| crystal | symmetry | system | method | remark | result |
|---|---|---|---|---|---|
| Ga2O3 in the amorphous phase | - | Ga atom (neighbours O at 1.83, 1.86 and 1.87 Å; H at 1.63 Å; nearest metal Ga at 3.09 Å; 1.63 Å from the defect) at interstitial H (charge -1; as H on metal; nearest metals Ga at 1.6 Å, Ga at 1.8 Å, Ga at 3.3 Å, Ga at 3.3 Å and Ga at 3.4 Å) | HSE06 ΔSCF on r2SCAN geometries | not checked against measurements; a learned potential made the glass; usually not the lowest form at this charge; without the cell's charged background, about 0.2 eV higher per unit of positive charge | core-level Ga 2p binding-energy shift (relative to its element's mean in the defect-free film) 0.00 eV |
| gallium(III) nitride | - | silicon on the gallium site neighboring lithium on the gallium site, most favourable atomic arrangement for each defect charge | HSE06 | not checked against measurements | change in formation energy at a hydrostatic volume change of -1.5% (charge 0) -64 meV; change in formation energy at a hydrostatic volume change of +1.5% (charge 0) 52 meV; change in formation energy at -2% biaxial strain in the (001) plane (charge 0) -107 meV; change in formation energy at +2% biaxial strain in the (001) plane (charge 0) 46 meV; change in formation energy at -1% strain under uniaxial stress along [100] in the most favourable orientation (charge 0) -16 meV; change in formation energy at +1% strain under uniaxial stress along [100] in the most favourable orientation (charge 0) 8 meV |
| indium gallium oxide (amorphous, 1 In per 5 Ga) | - | O atom (bonded to 3 Ga; 2.37 Å from the defect) at an O vacancy (charge +2; the missing O was bonded to 3 Ga; nearest metals Ga at 1.8 Å, Ga at 2.0 Å, Ga at 2.3 Å, Ga at 2.5 Å and Ga at 3.2 Å) | r2SCAN | such values missed their lab check; a learned potential made the glass; includes a lasting rearrangement of the glass | quadrupole coupling C_Q of ¹⁷O 4.70 MHz; field-gradient asymmetry η 0.46 |
| monoclinic HfO2 | P21/c | Nb on Hf's site next to S on O's site, charge -1, spin 1, on the O site with 3 Hf at a mean 2.08 Å, about C1 symmetry, nucleus: O with 3 Hf at 2.12 to 2.23 Å and 1 Nb at 2.24 Å, 2.24 Å from the atom with the most spin | r2SCAN on HSE06 geometries | - | quadrupole coupling eQVzz/h of ¹⁷O -1.41 MHz; net spin on the atom (in its Voronoi cell) 0.056 electrons |
| formation of [Zr(C9H6NO)(OH)(H2O)4]²⁺ from [Zr(OH)2(H2O)6]²⁺ and C9H7NO with release of 3 H2O in aqueous solution | - | ligand, in any protonation state: 8-hydroxyquinolinate | r2SCAN-D4/SMD//B3LYP-D4 with no outer waters | not checked against measurements, and ωB97M-V/SMD's mean absolute error on binding constants is 9.3 log units | log10 of the equilibrium constant at 25 °C 6.9 |
| p(2×2) asymmetric-dimer phase of bare Si(100) | - | band of the Hf-N stretch of N bonded to two C and Hf (mixed with the rock of CH3 bonded to N; symmetric N-C stretch of CH3 bonded to N; the higher in wavenumber of 2 such; one mode per cell) at the reacting site after the step HfCp(NMe2)3 → Hf(C5H5)(NMe2)2* + NMe2*, lateral cell size 1.2 nm² | r2SCAN+rVV10 | the product may have lower forms | mean length of the stretching bonds 2.020 Å; Cartesian force constant between the bond's two atoms (along the bond) 17.5 eV/Å²; share of the named motion in the band 42 % |
| scandium trialuminide | Pm-3m | Br bound to the Al vacancy, Br neighboring 4 Sc and 8 Al, vacancy creation included, reference states: Br2(g) for added Br, elemental aluminum for removed Al | PBEsol on rescaled r2SCAN geometries | not checked against measurements | solution energy (without zero-point energy) 1.67 eV; solution energy (with zero-point energy from r2SCAN) 1.68 eV |
| gallium zinc oxide (amorphous, 1 Ga per 2 Zn) | - | Zn atom (bonded to 5 O; 3.61 Å from the defect) at an O vacancy holding one H (charge +1; as H on metal; the missing O was bonded to 1 Ga and 2 Zn; nearest metals Ga at 1.7 Å, Zn at 1.9 Å, Zn at 3.3 Å, Zn at 3.3 Å and Ga at 3.3 Å) | HSE06 on r2SCAN geometries | such values missed their lab check; a learned potential made the glass | quadrupole coupling C_Q of ⁶⁷Zn 10.8 MHz |